Calculated properties

Crystal	Symmetry	Theory	Result
barium imide	Pnma	r2SCAN+rVV10	net magnetic moment μ 0.00 μB per atom
Ce2ReN3	Immm	r2SCAN+rVV10	heat of formation -1.38 eV per atom